Computed values

Compound; Symmetry; Case; Theory; Result
TaMnCo4; F-43m; -; r2SCAN; "real relative permittivity (n² − k²) at 633 nm -2.7; imaginary relative permittivity (2nk) at 633 nm 29"
trigonal RbCaLaBr₆; P3̄1c; -; r²SCAN+rVV10; "electric field gradient V_zz at Rb 0.53 ×10²¹ V/m²; EFG asymmetry (Rb) 0.00; magnitude of C_Q(Rb) 1.72 MHz; highest Rb NQR frequency 0.861 MHz; electric field gradient V_zz at Ca -0.116 ×10²¹ V/m²; EFG asymmetry (Ca) 0.00"
orthorhombic TiNiAs; Pnma; -; r2SCAN; "real relative permittivity (n² − k²) at 633 nm 5.2; imaginary relative permittivity (2nk) at 633 nm 23"
rhombohedral Y₃Mg₂TiS₈; R3̄m; -; HSE06; maximum magnitude of the atomic-sphere moment μ(Ti) 0.83 μ_B
tetragonal Co₂NiInN; P4/mmm; -; r2SCAN; "site-resolved magnetic moment (Co) 1.04 μ_B; site-resolved magnetic moment (Ni) 0.05 μ_B; site-resolved magnetic moment (N) 0.12 μ_B"
NbH10C4OS2Cl3; P1; -; r²SCAN+rVV10; "Nb 4d orbital occupancy per atom 3.0; mean energy of the filled niobium 4d states measured from the valence band edge -3.43 eV; H 1s orbital occupancy per atom 0.7; mean energy of the filled hydrogen 1s states measured from the valence band edge -5.26 eV; C 2p orbital occupancy per atom 3.2; mean energy of the filled carbon 2p states measured from the valence band edge -4.71 eV"
cubic Cu₃MnS₄; P4̄3m; -; r²SCAN shifted to the HSE06 gap; "refractive index extrapolated to infinite wavelength 3.18; electronic part of the relative permittivity (ε_el) 10.1; optical constant n at 589 nm 2.21; direct absorption onset at α = 1 μm⁻¹ 1.09 eV; calculated absorption edge offset above E_g 0.28 eV; direct absorption onset at α = 10 μm⁻¹ 1.17 eV"
tetragonal Fe₄Ir₂InSi; P4̄m2; -; r2SCAN; "In 5p orbital occupancy per atom 2.7; mean energy of the filled indium 5p states measured from the Fermi level -4.09 eV; Si 3p orbital occupancy per atom 3.0; mean energy of the filled silicon 3p states measured from the Fermi level -5.07 eV"
cubic ScZrCoPt; F4̄3m; -; r2SCAN; "average Bader volume per Sc atom 10.3 Å³; average Bader volume per Zr atom 13.9 Å³; average Bader volume per Co atom 18.1 Å³; average Bader volume per Pt atom 27.1 Å³"
RbLiTiSe3; C2/c; -; r²SCAN+rVV10; "average Bader volume per Rb atom 27.5 Å³; average Bader volume per Li atom 3.9 Å³; average Bader volume per Ti atom 10.5 Å³; average Bader volume per Se atom 37.7 Å³"
Cs2MoSCl5; I4mm; -; r²SCAN+U+rVV10; spacing between the uppermost valence band and the next one of like spin 0.03 eV
monoclinic La₂Cr₃Si₄; P2₁/c; -; r2SCAN; "Bader partial charge averaged over La sites 1.46 e; Bader partial charge averaged over Cr sites 0.49 e; Bader partial charge averaged over Si sites -1.10 e"
Np2O2Br5; C2/m; -; r²SCAN+U; "resistivity–mean free path product along the worst axis 675 ×10⁻¹⁶ Ω m²; transport spin polarization P_t 100 %"
ZnCo3F8; C222; -; r²SCAN+U; cell volume per atom 13.1 Å³/atom
tetragonal Sc₂IrGa; P4/mmm; -; r2SCAN; "electric field gradient V_zz at Sc -3.54 ×10²¹ V/m²; EFG asymmetry (Sc) 0.80; magnitude of C_Q(Sc) 18.8 MHz; highest Sc NQR frequency 3.76 MHz; electric field gradient V_zz at Ga -1.03 ×10²¹ V/m²; EFG asymmetry (Ga) 0.00"
triclinic C₁₂H₁₁NO₇; P1̄; -; r²SCAN+rVV10; "C 2p orbital occupancy per atom 2.6; mean energy of the filled carbon 2p states measured from the valence band edge -4.52 eV; H 1s orbital occupancy per atom 0.7; mean energy of the filled hydrogen 1s states measured from the valence band edge -4.90 eV; O 2p orbital occupancy per atom 4.4; mean energy of the filled oxygen 2p states measured from the valence band edge -3.23 eV"
monoclinic Sr₃Cu₂Sn₄; C2/m; Sn-119 Mossbauer data; r2SCAN; average isomer shift relative to CaSnO₃ or SnO₂ 1.92 mm/s
BaCuBi; P63/mmc; -; r²SCAN+rVV10; "elastic stiffness constant C11 97.9 GPa; elastic stiffness constant C12 31.1 GPa; elastic stiffness constant C13 24.3 GPa; elastic stiffness constant C33 64.1 GPa; elastic stiffness constant C44 28.9 GPa"
tetragonal Ru₂AlGe; P4/mmm; -; r2SCAN; "ω_p 6.39 eV; Fermi velocity v_F (rms) 7.06 ×10⁵ m/s; ρ_0λ product 10.3 ×10⁻¹⁶ Ω m²; smallest principal plasma frequency 6.36 eV; highest plasma frequency ω_p in any direction 6.40 eV; resistivity–mean free path product along the best axis 9.83 ×10⁻¹⁶ Ω m²"
LiBaBiCl6; P312; -; r²SCAN+rVV10; "DOS effective mass m_d* of the conduction band 1.5 m_e; effective density of states for electrons at T = 300 K 4.4e+19 per cm³; CB1–CB2 separation 0.16 eV; hole effective mass 7.5 m_e; density of states effective mass of holes 10 m_e; effective density of states for holes at T = 300 K 8.3e+20 per cm³"
orthorhombic Yb₂Cu₂O₅; Pna2₁; -; r2SCAN; "abs(m_spin) on Yb (SOC) 0.81 μ_B; abs(m_spin) on Cu (SOC) 0.61 μ_B; spin contribution to the total magnetic moment with SOC 0.16 μB per formula unit"
YTiNbO6; P21/c; -; r²SCAN shifted to the HSE06 gap; "direct absorption onset at α = 1 μm⁻¹ 5.16 eV; calculated absorption edge offset above E_g 0.21 eV; direct absorption onset at α = 10 μm⁻¹ 5.35 eV; direct optical absorption coefficient α at λ = 589 nm 0.00 per μm; theoretical maximum power conversion efficiency of a 0.5 μm thick solar cell from direct absorption 0.0 %"
orthorhombic NbVS₂; Pnma; -; HSE06; calculated band-gap energy 0.00 eV
Tl2SrF8; C2/m; -; r²SCAN + SOC; "valence-band spin splitting 0.00 meV; valence-band spin-splitting constant 0.00 eV Å; spin-orbit-induced spin splitting in the conduction band 0.00 meV; conduction band spin splitting parameter α_c 0.00 eV Å"
C14H15NO6; P-1; -; r²SCAN+rVV10 shifted to the HSE06 gap; "direct absorption onset at α = 1 μm⁻¹ 3.44 eV; calculated absorption edge offset above E_g 0.01 eV; direct absorption onset at α = 10 μm⁻¹ 3.47 eV; direct optical absorption coefficient α at λ = 589 nm 0.00 per μm; theoretical maximum power conversion efficiency of a 0.5 μm thick solar cell from direct absorption 1.4 %"
tetragonal BaPt₂GaGe; I4mm; -; r2SCAN; "barium 5d density of states at the Fermi energy per eV per barium atom 0.30; platinum 5d density of states at the Fermi energy per eV per platinum atom 0.36; gallium 4s density of states at the Fermi energy per eV per gallium atom 0.073; gallium 4p density of states at the Fermi energy per eV per gallium atom 0.45; germanium 4s density of states at the Fermi energy per eV per germanium atom 0.062; germanium 4p density of states at the Fermi energy per eV per germanium atom 0.47"
tetragonal RbKPdH₂; I4mm; -; HSE06; "calculated smallest valence-to-conduction band separation at the same k-point 2.03 eV; calculated SOC-corrected band gap 1.62 eV"
monoclinic Ni₃CoSe₈; C2/m; -; r²SCAN+rVV10; "unscreened intraband plasma energy 3.21 eV; minimum unscreened ħω_p over polarizations 2.84 eV; energy of the lowest plasmon mode 21.18 eV; −ε_1/ε_2 at 633 nm 0.12; solar absorptivity of the opaque material 42 %; daylight transmission at 10 nm thickness 22 %"
monoclinic Ti₆C₅O; C2/m; -; r2SCAN; "titanium 3d density of states at the Fermi energy per eV per titanium atom 0.40; carbon 2p density of states at the Fermi energy per eV per carbon atom 0.10; oxygen 2p density of states at the Fermi energy per eV per oxygen atom 0.098"
monoclinic Ag₄SF₂; P2₁/m; -; r2SCAN; cell volume per atom 17.4 Å³/atom
orthorhombic Ag₄Au₃Sn; Immm; -; r2SCAN; resistivity–mean free path product along the worst axis 13.7 ×10⁻¹⁶ Ω m²
orthorhombic Na₄Au₂SbAs; Amm2; -; r2SCAN; cell volume per atom 24.1 Å³/atom